Simulation summary

formula  symmetry  method  remark  result
SiC  Cm  DFT (PBE)  -  density of states within about 0.2 eV of the Fermi energy 0.139 states/eV per atom
ordered In0.5Sc0.5N  #12  DFT (PBE)  doubtful  conduction-band effective mass 0.18 mₑ